{"compound": "MoTeSe", "space_group": "Pnma", "method": "rev-vdW-DF2", "formation energy [eV/atom]": -0.5}
{"compound": "Cr2ThSi2C", "space_group": "P4/mmm", "method": "r²SCAN+rVV10", "remark": "the magnetic order is undecided", "net magnetic moment μ [Bohr magnetons per atom]": 0.0}
{"compound": "anti-Ruddlesden–Popper Bi2Ca4O", "method": "r²SCAN+rVV10, without spin-orbit coupling, averaged at 300 K, over all directions", "direction-averaged hole mass [mₑ]": 0.38}
{"compound": "LaLiO2(102) surface", "space_group": "P21/c", "method": "DFT (r2SCAN)", "E_vac − E_VBM [eV]": 4.4}
{"compound": "Sc2Cu2Sr3O5S2", "space_group": "I4/mmm", "method": "DFT (r2SCAN)", "net magnetic moment μ [Bohr magnetons per atom]": 0.0}
{"compound": "Cu2GeO3", "space_group": "Cc", "system": "Y on Ge's site", "method": "the study of a defect (r²SCAN, against HSE06's band edges, with one trapped carrier's self-interaction removed)", "defect formation energy at mid-gap under the most favorable growth conditions [eV]": 1.30}
{"compound": "Cu4Al3", "space_group": "R-3", "system": "(14-50) surface", "method": "DFT (r2SCAN)", "work function [eV]": 4.7}
{"compound": "SnAg2Li", "space_group": "P63/mmc", "method": "DFT (r2SCAN)", "D_calc [g/cm³]": 7.48, "energy relative to competing phases [meV atom⁻¹]": 28, "cohesive energy [eV/atom]": 2.82, "total density of states (TDOS) at E_F [per eV per atom]": 0.22}
{"compound": "HgCaO2(01-12) surface", "space_group": "R-3m", "method": "r²SCAN+rVV10", "surface energy σ [J/m^2]": 0.6}
{"compound": "FeTaB", "space_group": "Pnma", "method": "DFT (r2SCAN)", "D_calc [g/cm³]": 12.31, "energy relative to competing phases [meV atom⁻¹]": 35, "cohesive energy [eV/atom]": 6.83, "total density of states (TDOS) at E_F [per eV per atom]": 0.23}
{"compound": "Ga3LiAs2Te2", "space_group": "P-4m2", "method": "r²SCAN+rVV10", "shear modulus [GPa]": 23, "elastic modulus [GPa]": 59}
{"compound": "ZnAg2GeSeS3", "space_group": "Cm", "method": "hybrid DFT (HSE06)", "valence band complexity factor N_v*K* from HSE06": 3.1, "smallest principal hole effective mass (HSE06) [mₑ]": 0.35, "maximum effective mass of holes over all directions with the HSE06 hybrid functional [mₑ]": 11.4, "minimum vertical separation between the two highest valence bands near the VBM (HSE06) [eV]": 0.10, "assured N_v*K* for holes (HSE06)": 2.5, "assured hole DOS mass m_dh calculated with the HSE06 hybrid functional [mₑ]": 1.25}